Relaxed structures from a DFT study of C on O's site next to Ca on Al's site in Al2O3 (R-3c)

They can include metastable forms and reference structures, such as a clean host or a free molecule. Learned potentials proposed many of the starting structures, and made any amorphous part.

A periodic cell (Al151CCaO227, charge +1), relaxed in r2SCAN:
380
Lattice="4.7594 8.2436 12.996 -4.7594 8.2436 -12.996 -11.8986 6.8697 8.664" pbc="T T T"
Al -4.763 8.242 -11.064
Al -7.144 9.602 -10.588
O -4.036 6.983 -9.737
O -4.037 9.507 -9.74
Al -9.508 10.98 -8.863
Al -4.758 8.243 -8.418
Al -11.883 12.371 -7.758
O -3.111 5.609 -7.577
O -3.111 8.133 -7.576
O -5.487 9.73 -7.58
O -8.046 10.988 -7.58
O -3.301 10.991 -7.578
O -10.159 12.25 -7.49
Al -7.126 9.612 -6.737
Al -2.38 6.87 -6.255
Al -4.755 10.992 -6.252
Al -9.483 10.989 -6.2
O -4.033 6.76 -5.414
O -6.408 8.355 -5.414
O -8.589 9.612 -5.404
O -3.838 9.618 -5.412
O -6.406 10.88 -5.41
O -8.765 12.478 -5.374
O -4.029 12.475 -5.414
O -10.975 13.73 -5.397
Al -2.382 4.122 -4.588
Al -4.758 8.245 -4.579
Al -7.119 12.37 -4.554
Al -2.382 12.361 -4.571
Al -11.902 12.377 -4.514
Al -4.757 5.5 -4.104
Al -7.134 9.624 -4.086
Al -2.379 9.618 -4.09
Al -14.278 13.749 -4.057
Al -9.514 13.737 -4.055
Al -4.753 13.743 -4.088
O -3.109 5.387 -3.256
O -8.059 8.251 -3.252
O -5.49 6.978 -3.245
O -3.302 8.241 -3.25
O -10.246 9.513 -3.248
O -5.487 9.505 -3.246
O -7.863 11.102 -3.239
O -3.108 11.102 -3.249
O -10.439 12.365 -3.226
O -5.675 12.37 -3.247
O -12.628 13.624 -3.22
O -7.861 13.628 -3.227
O -3.108 13.627 -3.246
O -15.016 15.226 -3.225
O -10.247 15.223 -3.235
Al -7.148 6.878 -2.435
Al -2.37 6.867 -2.428
Al -9.512 10.995 -2.393
Al -4.757 10.997 -2.409
Al -11.901 15.118 -2.398
Al -7.137 15.117 -2.407
Al -2.349 4.114 -1.951
Al -4.754 8.257 -1.934
Al -11.899 12.365 -1.891
Al -7.138 12.373 -1.915
Al -2.379 12.367 -1.922
Al -14.283 16.484 -1.919
O -1.452 2.746 -1.087
O -4.005 3.991 -1.131
O -1.641 5.611 -1.101
O -3.845 6.874 -1.082
O -6.4 8.131 -1.072
O -1.653 8.134 -1.086
O -8.785 9.729 -1.077
O -4.024 9.732 -1.092
O -10.974 10.99 -1.072
O -6.214 11.002 -1.09
O -1.46 10.989 -1.082
O -13.553 12.255 -1.07
O -8.788 12.255 -1.073
O -4.028 12.259 -1.082
O -1.654 13.849 -1.077
O -11.168 13.853 -1.069
O -6.407 13.856 -1.077
O -13.358 15.114 -1.072
O -8.595 15.118 -1.076
O -3.837 15.115 -1.082
O -11.17 16.376 -1.077
Al -4.725 5.467 -0.354
Al -7.132 9.644 -0.233
Al -2.384 9.625 -0.241
Al -14.281 13.741 -0.235
Al -9.518 13.741 -0.233
Al -4.758 13.744 -0.239
Al 0.016 2.738 0.228
Al -7.143 6.931 0.199
Al -2.344 6.891 0.216
Al -4.751 11.008 0.234
Al -11.901 15.11 0.248
Al -7.14 15.105 0.242
Al -2.382 15.111 0.245
Al -9.522 10.992 0.253
Al -0.003 10.989 0.251
O -5.385 4.23 0.993
O -3.226 5.471 1.022
O -5.671 9.638 1.044
O -0.921 1.373 1.084
O -3.095 2.632 1.075
O -0.704 4.224 1.074
O -0.72 6.754 1.079
O -3.115 8.34 1.082
O -7.867 8.354 1.099
O -10.45 9.619 1.079
O -0.923 9.61 1.086
O -12.632 10.885 1.086
O -7.866 10.888 1.086
O -3.102 10.882 1.077
O -10.248 12.479 1.088
O -5.486 12.487 1.081
O -0.732 12.477 1.089
O -12.823 13.74 1.089
O -8.062 13.744 1.088
O -3.304 13.745 1.087
O -10.251 15.001 1.088
O -5.491 15.011 1.083
O -0.736 15.003 1.092
O -12.628 16.597 1.087
O -7.877 16.601 1.076
O -3.113 16.602 1.086
O -10.443 17.86 1.083
O -5.536 6.706 1.193
Al -2.308 4.077 1.91
Al -9.564 8.24 1.932
Al 0.006 8.238 1.927
Al -11.899 12.368 1.927
Al -7.135 12.376 1.929
Al -2.381 12.368 1.927
Al -14.279 16.486 1.926
Al -9.536 16.478 1.927
Al -4.765 16.486 1.925
Al -4.752 8.313 1.952
Al -4.53 5.491 2.248
Al 0.01 5.499 2.406
Al -11.916 9.631 2.411
Al -7.14 9.647 2.42
Al -2.352 9.626 2.414
Al -9.52 13.734 2.415
Al -4.759 13.742 2.411
Al -0.002 13.741 2.418
Al -7.169 17.82 2.374
Al -11.903 17.858 2.411
O -1.662 2.859 3.247
O -3.888 4.125 3.241
O 0.915 4.12 3.25
O -1.665 5.374 3.239
O -9.011 6.971 3.188
O 0.727 6.977 3.249
O -1.457 8.23 3.248
O -11.035 8.277 3.249
O -6.095 8.423 3.224
O -8.79 9.499 3.249
O -11.172 11.111 3.247
O -6.402 11.134 3.245
O -1.637 11.113 3.247
O -13.359 12.368 3.25
O -3.833 12.371 3.248
O -11.171 13.632 3.25
O -6.409 13.643 3.248
O -6.224 16.495 3.248
O -4.044 17.763 3.25
O -4.057 6.929 3.253
O -3.96 9.525 3.262
O 0.725 9.503 3.25
O -8.597 12.365 3.252
O 0.921 12.368 3.256
O -1.652 13.633 3.253
O -13.552 15.225 3.252
O -8.791 15.227 3.251
O -4.034 15.234 3.251
O -10.979 16.486 3.252
O -1.464 16.49 3.253
O -13.55 17.748 3.252
O -8.794 17.751 3.252
O -11.167 19.341 3.254
Ca -7.012 6.57 3.726
Al 0.004 2.745 4.096
Al -2.381 6.871 4.111
Al -9.52 10.978 4.092
Al -4.749 10.99 4.088
Al 0.002 10.994 4.092
Al -11.902 15.11 4.09
Al -7.14 15.111 4.093
Al -2.381 15.113 4.092
Al -9.541 19.203 4.131
Al -2.366 4.125 4.588
Al -9.475 8.215 4.584
Al 0 8.245 4.575
Al -4.791 8.254 4.612
Al -11.892 12.363 4.569
Al -7.137 12.364 4.575
Al -2.377 12.368 4.574
Al -9.522 16.471 4.579
Al -4.761 16.484 4.579
Al -11.905 20.608 4.58
O -0.724 4.009 5.415
O -3.082 5.6 5.432
O 1.648 5.604 5.414
O -10.462 6.868 5.428
O -0.915 6.868 5.417
O -3.107 8.127 5.415
O 1.647 8.13 5.415
O -10.243 9.725 5.412
O -5.481 9.749 5.433
O -0.732 9.729 5.412
O -12.817 10.987 5.407
O -8.06 10.999 5.417
O -3.296 11.002 5.42
O 1.452 10.992 5.414
O -10.25 12.252 5.415
O -5.486 12.263 5.414
O -0.73 12.257 5.416
O -7.868 13.85 5.417
O -12.624 13.85 5.41
O -3.109 13.856 5.414
O -10.442 15.108 5.418
O -5.683 15.118 5.418
O -0.925 15.118 5.417
O -12.63 16.372 5.417
O -7.871 16.367 5.422
O -3.111 16.382 5.417
O -10.253 17.957 5.429
O -5.486 17.975 5.436
O -12.821 19.232 5.419
O -10.249 20.485 5.435
O -5.604 6.853 5.492
O -7.894 8.162 5.478
O -8.085 19.175 5.493
O -7.942 5.593 5.596
Al -11.884 9.612 6.243
Al -2.383 9.622 6.248
Al -4.695 5.537 6.333
Al 0.006 5.493 6.261
Al -7.151 9.618 6.256
Al -9.52 13.73 6.255
Al -4.758 13.739 6.251
Al -0.002 13.741 6.25
Al -7.13 17.802 6.301
Al -11.911 17.853 6.263
Al -7.156 6.91 6.695
Al 2.378 6.871 6.742
Al -9.515 10.985 6.737
Al -4.765 10.992 6.739
Al 0 10.992 6.736
Al -11.894 15.112 6.739
Al -7.144 15.093 6.744
Al -2.381 15.115 6.737
Al -2.354 6.879 6.754
Al -9.541 19.211 6.797
O -1.447 5.497 7.589
O -8.808 6.758 7.633
O -3.993 6.757 7.625
O 0.731 6.758 7.583
O -11.171 8.353 7.586
O -6.407 8.36 7.597
O -1.642 8.362 7.582
O -8.602 9.635 7.61
O -3.833 9.618 7.582
O 0.918 9.617 7.577
O -11.167 10.877 7.575
O -6.411 10.886 7.585
O -1.649 10.881 7.579
O -8.793 12.476 7.579
O -4.031 12.479 7.579
O 0.724 12.48 7.578
O -10.977 13.738 7.58
O -6.216 13.736 7.582
O -1.459 13.744 7.578
O -8.791 14.998 7.584
O -4.03 15.003 7.58
O -11.173 16.595 7.587
O -6.41 16.591 7.591
O -8.597 17.843 7.613
O -11.184 19.117 7.598
O -6.413 19.14 7.585
O -8.803 20.69 7.632
O -10.997 21.982 7.598
Al -9.515 8.246 8.431
Al -4.762 8.246 8.424
Al 0.006 8.245 8.419
Al -11.887 12.359 8.412
Al -7.144 12.36 8.417
Al -2.38 12.366 8.395
Al -9.526 16.472 8.436
Al -4.757 16.481 8.428
Al -11.909 20.608 8.44
Al -7.144 9.614 8.903
Al -2.38 9.615 8.898
Al 2.383 9.615 8.896
Al -9.518 13.734 8.903
Al -4.765 13.737 8.897
Al -7.15 17.86 8.935
O -0.727 6.984 9.747
O 1.458 8.243 9.746
O -5.491 9.504 9.747
O -0.729 9.51 9.746
O -3.11 11.106 9.741
O 1.657 11.1 9.729
O -10.437 12.363 9.746
O -5.678 12.365 9.747
O -0.922 12.369 9.738
O -7.871 13.625 9.739
O -3.108 13.63 9.74
O -10.248 15.22 9.749
O -5.487 15.226 9.743
O -8.062 8.246 9.764
O -3.299 8.249 9.753
O -10.25 9.503 9.753
O -7.867 11.103 9.753
O -8.065 16.481 9.756
O -10.252 17.748 9.756
O -7.864 19.343 9.772
O -10.447 20.612 9.763
Al 2.381 6.866 10.588
Al -9.52 10.986 10.587
Al -4.767 10.985 10.568
Al 0.013 10.992 10.551
Al -7.143 15.109 10.58
Al -9.524 19.235 10.6
Al -2.386 12.361 11.021
Al -4.765 8.238 11.069
Al 0.007 8.235 11.061
Al -7.154 12.359 11.059
Al -9.522 16.489 11.079
Al -4.769 16.502 11.068
O -1.645 8.132 11.906
O 3.108 8.127 11.916
O -8.797 9.727 11.918
O -4.038 9.732 11.897
O 0.742 9.721 11.903
O -6.223 10.989 11.91
O -1.457 11.002 11.909
O -8.796 12.25 11.913
O -4.022 12.269 11.917
O -6.43 13.847 11.885
O -1.651 13.839 11.922
O -8.607 15.108 11.912
O -3.834 15.127 11.886
O -6.42 16.379 11.9
O -8.794 17.974 11.917
Al -2.385 9.6 12.713
Al 2.406 9.608 12.748
Al -4.799 13.771 12.702
Al -7.153 9.608 12.754
Al -9.526 13.732 12.756
Al -7.143 17.861 12.758
Al 0.051 10.934 13.187
Al -9.524 10.99 13.237
Al -4.803 10.981 13.206
Al -7.173 15.12 13.223
Al -9.522 19.237 13.244
O -3.119 10.864 14.013
O -3.326 13.809 14.032
O -5.526 15 14.021
O -0.926 9.622 14.064
O -7.871 10.874 14.078
O -5.501 12.479 14.062
O -8.07 13.735 14.074
O -7.885 16.603 14.066
Al -2.34 12.401 14.383
Al -7.166 12.355 14.921
Al -9.524 16.487 14.916
Al -4.847 13.74 15.352
O -3.867 12.298 16.2
O -8.607 12.356 16.243
O -6.441 13.606 16.24
O -8.794 15.224 16.244
O -8.805 17.754 16.236
O -1.685 11.022 16.27
C -2.32 12.385 16.304
Al -7.136 15.127 17.084
O -7.874 13.847 18.412
O -7.88 16.375 18.418
Al -4.824 13.752 19.318
Al -7.15 15.12 19.733

A periodic cell (Al151CCaO227, charge -1, net moment 2 μB), relaxed in r2SCAN:
380
Lattice="4.7594 8.2436 12.996 -4.7594 8.2436 -12.996 -11.8986 6.8697 8.664" pbc="T T T"
Al -4.755 8.248 -11.071
Al -7.135 9.62 -10.582
O -4.031 6.986 -9.748
O -4.027 9.509 -9.741
Al -9.512 10.989 -8.902
Al -4.76 8.248 -8.423
O -3.127 5.614 -7.596
O -3.114 8.142 -7.579
O -5.487 9.731 -7.576
O -8.056 10.991 -7.577
O -3.301 10.995 -7.576
O -10.24 12.244 -7.579
Al -7.138 9.619 -6.737
Al -2.411 6.895 -6.255
Al -9.519 10.989 -6.255
Al -4.76 10.994 -6.252
O -4.059 6.772 -5.423
O -6.416 8.361 -5.416
O -8.599 9.62 -5.412
O -3.842 9.623 -5.413
O -6.412 10.883 -5.412
O -8.787 12.473 -5.412
O -4.032 12.477 -5.41
O -10.97 13.735 -5.411
Al -2.391 4.135 -4.577
Al -4.768 8.25 -4.575
Al -11.898 12.366 -4.572
Al -7.14 12.367 -4.57
Al -2.381 12.368 -4.571
Al -4.772 5.5 -4.095
Al -7.144 9.622 -4.09
Al -2.381 9.621 -4.09
Al -14.279 13.745 -4.093
Al -9.521 13.74 -4.089
Al -4.76 13.74 -4.087
O -5.496 6.985 -3.26
O -8.065 8.248 -3.254
O -3.309 8.249 -3.251
O -5.491 9.513 -3.253
O -3.143 5.396 -3.233
O -10.25 9.509 -3.247
O -7.87 11.104 -3.246
O -3.11 11.105 -3.248
O -10.44 12.367 -3.246
O -5.682 12.365 -3.247
O -12.625 13.63 -3.249
O -7.869 13.626 -3.249
O -3.111 13.629 -3.246
O -15.002 15.224 -3.24
O -10.249 15.223 -3.248
Al -7.142 6.872 -2.422
Al -2.389 6.877 -2.407
Al -9.521 10.993 -2.405
Al -4.759 10.993 -2.407
Al -11.899 15.116 -2.407
Al -7.143 15.115 -2.414
Al -2.409 4.142 -1.921
Al -4.758 8.245 -1.932
Al -11.9 12.369 -1.922
Al -7.139 12.367 -1.92
Al -2.379 12.369 -1.923
Al -14.274 16.491 -1.925
O -1.489 2.764 -1.059
O -4.042 4.01 -1.08
O -1.664 5.621 -1.069
O -3.843 6.876 -1.081
O -6.401 8.127 -1.112
O -1.66 8.143 -1.08
O -8.793 9.732 -1.088
O -4.031 9.732 -1.086
O -10.976 10.996 -1.082
O -6.221 10.989 -1.079
O -1.461 10.997 -1.081
O -13.558 12.261 -1.097
O -8.791 12.255 -1.08
O -4.031 12.256 -1.084
O -11.165 13.849 -1.074
O -6.401 13.856 -1.097
O -1.65 13.852 -1.081
O -13.355 15.115 -1.08
O -8.597 15.123 -1.1
O -3.835 15.114 -1.086
O -11.169 16.376 -1.08
Al -7.142 9.598 -0.257
Al -4.756 5.494 -0.242
Al -2.382 9.623 -0.241
Al -14.28 13.74 -0.243
Al -9.504 13.748 -0.241
Al -4.758 13.744 -0.243
Al -7.125 6.841 0.214
Al -2.382 6.872 0.242
Al -9.516 10.997 0.247
Al -4.759 10.994 0.24
Al -0.001 10.994 0.24
Al -11.9 15.112 0.243
Al -7.127 15.13 0.227
Al -2.374 15.118 0.239
Al 0.004 2.764 0.281
O -7.84 8.317 0.992
O -12.664 10.878 1.031
O -8.046 13.771 1.028
O -0.927 1.382 1.102
O -3.112 2.637 1.092
O -5.482 4.225 1.081
O -0.738 4.241 1.118
O -3.297 5.491 1.084
O -5.477 6.744 1.072
O -0.74 6.765 1.099
O -3.103 8.356 1.082
O -10.435 9.63 1.103
O -5.664 9.605 1.074
O -0.921 9.621 1.086
O -7.871 10.882 1.107
O -3.108 10.881 1.08
O -10.245 12.467 1.122
O -5.476 12.483 1.077
O -0.728 12.479 1.081
O -12.832 13.745 1.08
O -3.29 13.742 1.083
O -10.246 15.013 1.083
O -5.473 15.014 1.069
O -0.727 15.006 1.084
O -12.627 16.6 1.084
O -7.864 16.608 1.077
O -3.104 16.601 1.083
O -10.441 17.864 1.081
Al -2.381 4.121 1.936
Al -9.481 8.203 1.875
Al -4.736 8.222 1.924
Al -0.001 8.248 1.93
Al -11.957 12.355 1.934
Al -7.117 12.417 1.926
Al -2.373 12.363 1.925
Al -14.277 16.495 1.927
Al -9.513 16.506 1.926
Al -4.754 16.492 1.924
Al -4.746 5.485 2.404
Al 0 5.497 2.423
Al -11.948 9.584 2.4
Al -7.071 9.576 2.374
Al -2.377 9.619 2.41
Al 0.001 13.744 2.405
Al -9.516 13.793 2.399
Al -4.722 13.754 2.41
Al -11.9 17.86 2.411
Al -7.135 17.86 2.407
O -8.617 9.193 3.141
O -6.389 5.357 3.243
O -4.002 6.966 3.24
O -10.975 8.204 3.194
O -6.158 8.201 3.229
O -11.483 11.112 3.215
O -1.646 11.103 3.246
O -3.824 12.36 3.246
O 0.915 12.366 3.245
O -8.424 12.631 3.206
O -1.646 13.63 3.249
O -13.555 15.241 3.248
O -4.006 15.242 3.245
O -8.783 15.272 3.243
O -10.981 16.491 3.249
O -6.207 16.494 3.248
O -13.553 17.757 3.249
O -8.789 17.762 3.244
O -1.648 2.858 3.261
O -3.83 4.118 3.253
O 0.924 4.124 3.263
O -1.646 5.383 3.265
O -8.762 6.836 3.253
O 0.727 6.985 3.259
O -1.456 8.246 3.254
O -4.02 9.506 3.25
O 0.727 9.509 3.252
O -6.415 11.095 3.251
O -13.45 12.428 3.266
O -11.169 13.626 3.257
O -6.309 13.675 3.266
O -1.453 16.491 3.254
O -4.024 17.754 3.252
O -11.173 19.34 3.251
Ca -9.492 10.957 3.809
Al 0.004 2.748 4.097
Al -7.095 6.835 4.081
Al -2.372 6.866 4.096
Al -4.766 10.991 4.093
Al -0.005 10.991 4.092
Al -11.901 15.11 4.095
Al -7.127 15.113 4.085
Al -2.371 15.117 4.093
Al -9.521 19.228 4.093
Al -9.419 8.113 4.499
Al -2.373 4.12 4.581
Al -4.75 8.238 4.574
Al -0.002 8.245 4.577
Al -11.916 12.362 4.599
Al -7.136 12.387 4.596
Al -2.385 12.365 4.573
Al -9.514 16.49 4.574
Al -4.754 16.488 4.575
Al -11.898 20.611 4.574
O -0.725 4.011 5.424
O -7.846 5.573 5.429
O -3.098 5.6 5.424
O 1.651 5.607 5.42
O -10.444 6.801 5.393
O -5.643 6.842 5.407
O -0.919 6.87 5.421
O -7.789 8.073 5.406
O -3.103 8.128 5.416
O 1.646 8.13 5.418
O -5.482 9.722 5.418
O -0.736 9.728 5.414
O -12.88 11.015 5.447
O -3.299 10.991 5.415
O 1.443 10.991 5.411
O -5.474 12.258 5.42
O -0.737 12.255 5.414
O -12.645 13.869 5.422
O -7.861 13.88 5.436
O -3.109 13.855 5.413
O -10.446 15.131 5.422
O -5.671 15.128 5.428
O -0.925 15.117 5.413
O -12.634 16.386 5.418
O -7.863 16.388 5.415
O -3.105 16.38 5.418
O -10.247 17.97 5.417
O -5.483 17.971 5.419
O -12.822 19.237 5.416
O -8.058 19.226 5.419
O -10.245 20.483 5.414
C -10.234 9.523 5.499
O -7.992 11.041 5.522
O -10.329 12.317 5.52
Al -4.748 5.485 6.259
Al 0.002 5.497 6.262
Al -7.154 9.617 6.256
Al -2.385 9.617 6.256
Al -11.975 9.657 6.337
Al -4.759 13.743 6.256
Al -0.008 13.74 6.253
Al -9.532 13.758 6.271
Al -11.899 17.864 6.256
Al -7.135 17.859 6.258
Al -7.128 6.863 6.733
Al -2.38 6.869 6.743
Al 2.38 6.87 6.745
Al -9.555 11.049 6.738
Al -4.767 10.99 6.743
Al -0.009 10.992 6.74
Al -11.907 15.12 6.746
Al -7.142 15.117 6.74
Al -2.384 15.117 6.739
Al -9.518 19.23 6.74
O -1.457 5.496 7.586
O -8.79 6.757 7.577
O -4.026 6.755 7.587
O 0.728 6.757 7.584
O -11.205 8.336 7.643
O -6.407 8.349 7.585
O -1.654 8.353 7.581
O -8.599 9.626 7.598
O -3.837 9.615 7.58
O 0.901 9.609 7.577
O -6.388 10.876 7.62
O -1.656 10.88 7.581
O -8.801 12.504 7.617
O -4.031 12.479 7.581
O 0.713 12.481 7.579
O -6.217 13.742 7.586
O -1.469 13.74 7.577
O -10.993 13.78 7.629
O -8.792 15.019 7.589
O -4.03 15.005 7.584
O -11.175 16.607 7.584
O -6.411 16.602 7.585
O -8.597 17.864 7.586
O -11.17 19.126 7.579
O -6.408 19.125 7.583
O -8.79 20.715 7.585
O -10.976 21.979 7.583
O -11.201 10.905 7.666
Al -4.762 8.243 8.42
Al -0.006 8.242 8.423
Al -9.524 8.251 8.413
Al -11.91 12.39 8.446
Al -7.143 12.365 8.423
Al -2.386 12.365 8.418
Al -9.523 16.493 8.425
Al -4.762 16.489 8.422
Al -11.896 20.612 8.42
Al -7.14 9.621 8.905
Al -2.384 9.618 8.903
Al 2.373 9.62 8.909
Al -9.523 13.747 8.918
Al -4.765 13.74 8.905
Al -7.14 17.862 8.907
O -0.732 6.981 9.745
O -3.302 8.245 9.742
O 1.45 8.244 9.748
O -0.736 9.505 9.747
O -3.114 11.101 9.744
O 1.63 11.103 9.747
O -0.931 12.365 9.743
O -3.111 13.628 9.741
O -5.492 15.229 9.747
O -10.251 17.755 9.743
O -7.866 19.348 9.746
O -10.441 20.611 9.745
O -8.059 8.245 9.752
O -10.244 9.509 9.771
O -5.489 9.502 9.755
O -7.869 11.107 9.758
O -10.444 12.381 9.778
O -5.682 12.372 9.755
O -7.869 13.635 9.758
O -10.247 15.235 9.761
O -8.061 16.491 9.751
Al 2.381 6.874 10.588
Al -9.517 10.998 10.595
Al -4.764 10.992 10.585
Al -0.009 10.99 10.585
Al -7.141 15.116 10.591
Al -9.519 19.237 10.582
Al -4.762 8.247 11.067
Al 0.001 8.245 11.071
Al -7.141 12.368 11.072
Al -2.383 12.363 11.064
Al -9.522 16.488 11.071
Al -4.762 16.486 11.07
O -1.65 8.138 11.908
O 3.108 8.133 11.916
O -8.788 9.731 11.921
O -4.03 9.729 11.912
O 0.726 9.728 11.916
O -6.218 10.992 11.914
O -1.461 10.991 11.908
O -4.032 12.25 11.906
O -8.788 12.256 11.922
O -1.645 13.845 11.903
O -6.412 13.852 11.913
O -8.598 15.115 11.917
O -3.837 15.099 11.887
O -6.41 16.383 11.92
O -8.799 17.972 11.897
Al -4.757 13.736 12.744
Al -7.139 9.618 12.756
Al -2.38 9.623 12.753
Al 2.378 9.616 12.762
Al -9.519 13.741 12.759
Al -7.153 17.875 12.753
Al -9.518 10.993 13.241
Al -4.757 10.988 13.232
Al 0.003 10.989 13.237
Al -7.14 15.113 13.238
Al -9.54 19.238 13.224
O -0.918 9.619 14.077
O -7.869 10.879 14.082
O -3.104 10.878 14.072
O -5.491 12.463 14.076
O -8.063 13.74 14.08
O -3.293 13.713 14.056
O -5.479 14.98 14.057
O -7.886 16.596 14.071
Al -7.146 12.362 14.922
Al -2.371 12.357 14.916
Al -9.54 16.483 14.924
Al -4.761 13.686 15.395
O -1.641 11.092 16.246
O -3.828 12.331 16.237
O -8.603 12.361 16.245
O -6.42 13.609 16.234
O -8.796 15.22 16.248
O -8.837 17.731 16.242
Al -7.131 15.116 17.084
Al -2.375 12.346 17.57
O -7.877 13.844 18.409
O -7.885 16.373 18.427
Al -4.751 13.722 19.251
Al -7.13 15.119 19.729
